We ran rev-vdW-DF2 on the reaction of adsorbed NH3 with adsorbed Cl to form adsorbed NH2 and adsorbed HCl on the Si-terminated (111) surface of TiSi2 in the C54 structure (remark: this method missed its lab check) and found that its ΔE‡ from the separately adsorbed reactants is 1.03 eV.
We ran rev-vdW-DF2 on MoI on Mo(321) (remark: some starts fell apart, so it may be short-lived) and found that its shortest Mo-Mo bond length at the adsorbate/surface interface is 2.40 Å, its nearest surface Mo distance from adsorbate I is 2.87 Å and its length of the Mo–I bond in the adsorbed state is 2.90 Å.
When a Si dangling bond (backed by two O and one Si) with added OH near the interface of SiO2 on Si(110) (in the amorphous SiO2, 1.4 Å away from interface 1) is calculated with r2SCAN meta-GGA (remark: one site in one model; shallow levels aren't counted; a lower structure may be missing), the most stable charge state over the full Si bandgap is 0.00 e.
When the reaction C3H9Si* + H2O → C3H10OSi + H* at a full inhibitor layer of (dimethylamino)trimethylsilane (bound by SiMe3(NMe2) + H* → SiC3H9* + C2H7N; 3.0 per nm²) on hydroxylated (-111) surface of monoclinic ZrO2, with 4.5 bridging OH groups per nm² (surface cell area 1.33 nm²) is calculated with rev-vdW-DF2//r2SCAN+rVV10 (remark: r2SCAN+rVV10 missed its lab check on layers' densities and losses), the E(adsorbed products) − E(separated reactants) is -0.19 eV, the reaction energy to the fully separated products, referenced to the separated reactants is 0.57 eV and the gaseous product desorption energy is 0.76 eV.
When the dipolar dissociation (DD) channel e⁻ + CoCl(NH2) → Cl⁻ + [Co(NH2)]⁺ + e⁻ (gas phase) is calculated with r2SCAN-D4//ωB97X-D3(BJ) (remark: not checked against measurements; an electronic state is unsure), the minimum energy thermochemically required for the reaction at 0 K is 8.28 eV.
When outward hopping of O atoms at the Al3Sc(111) surface with Al/Sc termination (surface coverage of 4.6 O atoms per nm², 4 per supercell, most weakly adsorbed atom going from its most favorable site no deeper than 2.15 Å to its most favorable surface site, the rest left on the surface) is calculated with BEEF-vdW + harmonic transition-state theory on rescaled rev-vdW-DF2 geometries and vibrations (remark: not checked against measurements), the log₁₀(k/s⁻¹) at 200 °C is 12.0, the log₁₀(k/s⁻¹) at 300 °C is 12.1 and the log₁₀(k/s⁻¹) at 400 °C is 12.2.
We ran harmonic transition-state theory on RPBE//rev-vdW-DF2 on the formation of CF2C(O)CHC(CF3)O* and F* from an adsorbed hfac ligand on the Ru(0001) facet (hfac: hexafluoroacetylacetonate) and found that its log10 of the forward rate coefficient in s⁻¹ at 200 °C is 5.3, its log10 of the forward rate coefficient in s⁻¹ at 300 °C is 6.7, its log10 of the forward rate coefficient in s⁻¹ at 400 °C is 7.7 and its log10 of the site-normalized backward rate constant in s⁻¹ at unit coverages, 300 °C is 1.4.
We ran transition-state theory on RPBE on an isolated Ru adatom on Co(0001) whose top layer contains Ti at a fraction of 1/4 (remark: not checked against measurements; the added element's arrangement is assumed) and found that its single-path hopping rate in the most favourable direction at 25 °C is 610 s⁻¹, its single-path hopping rate in the most favourable direction at 100 °C is 52000 s⁻¹, its single-path hopping rate in the most favourable direction at 250 °C is 8.4e+06 s⁻¹ and its single-path hopping rate in the most favourable direction at 400 °C is 1.4e+08 s⁻¹.
We ran r2SCAN meta-GGA on a Zn atom (bonded to 4 O; 3.63 Å from the defect) at an O vacancy holding two H (charge +2; as one H on metal and a hydroxyl; the missing O was bonded to 2 In and 1 Ga; nearest metals In at 2.1 Å, In at 2.4 Å, Ga at 2.4 Å, Ga at 3.2 Å and Zn at 3.5 Å) in amorphous indium gallium zinc oxide with an atomic ratio of In:Ga:Zn = 3:1:2 (remark: such values missed their lab check; a learned potential made the glass) and found that its nuclear quadrupole coupling constant C_Q of ⁶⁷Zn is 24.5 MHz and its electric field gradient asymmetry parameter is 0.38.
When a vacancy of O in rutile TiO2 in P42/mnm (charge +1, spin 1/2, about Cs symmetry, nucleus: O with 3 Ti at 1.87 to 1.99 Å, 1.99 Å from the atom with the most spin) is calculated with DD-PBE0 on HSE06 geometries (remark: the defect's images may have set the spin's place; its structure isn't quite that of the measured centre; the sign means little, as η is near 1), the quadrupolar coupling constant χ of oxygen-17 is 1.05 MHz.
We ran r2SCAN+rVV10 on the reaction Mo(cht)(CO)3 → C10H7MoO3* + H* (by C-H scission; Mo(cht)(CO)3 = tricarbonyl(cycloheptatriene)molybdenum) at a full inhibitor layer of 3-hexyne (bound by hexyne → C6H9* + ½ H2; 3.4 per nm²), less one molecule per cell, on pristine W(110) (surface cell area 1.48 nm²) (remark: other bonds change too) and found that its Bader charge of the reacting C atom at the transition state is -0.49 e and its Bader charge of the reacting H atom at the transition state is -0.17 e.
We ran DD-PBE0 on HSE06 geometries on Pt on Si's site next to interstitial O in diamond cubic Si in Fd-3m (charge +1, spin 1/2, about Cs symmetry, nucleus: Si with 4 Si at 2.35 to 2.37 Å, 4.01 Å from the atom with the most spin, mean of 2 alike) (remark: probably depends on the cell's size; the isotropic part lacks core polarization) and found that its isotropic hyperfine interaction with the ²⁹Si nucleus is -11.4 MHz and its silicon-29 dipolar hyperfine coupling constant (A∥ − A_iso)/2 is -3.87 MHz.
When Mg substituting for Ru at the (112) antiphase boundary in RuAl in Pm-3m, No. 221 (R = 1/2[11-1], after in-plane sliding away from the ideal structure) is calculated with PBEsol on r2SCAN geometries (remark: not checked against measurements), the segregation energy at the site closest to the fault plane (negative = bound) is -0.351 eV.
We ran harmonic transition-state theory on r2SCAN+rVV10//rev-vdW-DF2 on splitting of chemisorbed SiI3 into adsorbed SiI2 and an iodine adatom on Si-terminated TaSi2(10-12) (remark: the same calculation in rev-vdW-DF2 missed its lab check on barriers; the surface itself rearranges) and found that its log10 of the site-normalized backward rate constant in s⁻¹ at unit coverages, 300 °C is 7.3.
We ran rev-vdW-DF2 on adsorbed Al(CH3)3F on Al/Rh-terminated RhAl(110) (remark: some starts fell apart, so it may be short-lived) and found that its net atoms-in-molecules (AIM) charge of the adsorbate is -0.70 e, its Δφ on adsorption at 1.01 nm² per adsorbate is 0.03 eV and its highest harmonic vibrational frequency of the adsorbate is 3022 cm-1.
When MoO2Cl2 adsorbed on bare cubic TaN(100), distorted (surface cell area 1.54 nm²) is calculated with rev-vdW-DF2//r2SCAN+rVV10 (remark: not checked against measurements; its electronic state is in doubt; the ideal slab's distortion is peculiar to this cell), the energy change on adsorption of the intact molecule (negative if bound) is -5.81 eV.